First-principles data

layered LiRhO2; r²SCAN; average volume per atom: 9.4 Å3/atom
NaAlSn5 in P1, temperature: 900, bands: hse06, carriers: holes, doping: 19; AMSET without the carriers' screening of phonons (r²SCAN's bands fitted to HSE06's, with spin-orbit coupling); polar optical phonon scattering rate of holes in the pure crystal at 900 K: 65.9 per ps; AMSET thermopower at 900 K for 10¹⁹ cm⁻³ hole doping: 499 μV/K
CuZnVO4 in R-3, temperature: 300; Boltzmann equation in r²SCAN+U; mean phonon thermal conductivity κ_ph at 300 K calculated using r2SCAN with a Hubbard U correction: 0.88 W/mK; smallest principal value of the lattice thermal conductivity tensor at 300 K from the Boltzmann transport equation with r²SCAN+U: 0.84 W/mK; lattice thermal conductivity anisotropy κ_max/κ_min at 300 K (r2SCAN+U, BTE): 1.12; mean relative phonon linewidth at 300 K (BTE, r2SCAN+U): 6.08 %; wave-like tunneling fraction of the lattice thermal conductivity at 300 K from the Boltzmann transport equation with r2SCAN+U: 45.08 %
Ga2VO4 in Imma; r²SCAN; bulk modulus B: 198 GPa
cubic perovskite KBiO3 in Pm-3m; r²SCAN; theoretical density: 6.66 g/cm³; E_compound − E_competing phases: 74 meV per atom; energy of cohesion: 3.55 eV atom⁻¹; density of states at the Fermi level: 0.40 per eV per atom
Sr4Cu2O7 in P21/c; Boltzmann equation in r²SCAN+U; wave-like tunneling fraction of the lattice thermal conductivity at 300 K from the Boltzmann transport equation with r2SCAN+U: 10.00 %; κ_L,max/κ_L,min (r2SCAN+U, 300 K): 1.3; lattice thermal conductivity κ_l along the lowest-conductivity direction, calculated with r²SCAN+U at 300 K: 3.31 W/mK; mean fractional phonon linewidth ⟨Γ/ω⟩ at T = 300 K from r²SCAN+U: 2.9 %; κ_l,avg (300 K, phonon BTE, r2SCAN+U): 3.77 W/mK
Ba2RhCd in P21/m; r²SCAN; plasma frequency anisotropy ω_p,mid/ω_p,max along the principal axes: 0.96; solar absorptance of a flat surface: 47 %; visible light transmittance of a film 10 nm thick: 27 %; −ε′/ε″ (633 nm): 0.00; R(633 nm): 49 %; reflectance contrast between polarisations at 633 nm: 12 points
Ag2HgSiTeS3 in Cm; G0W0 with spin-orbit coupling; calculated energy gap: 1.20 eV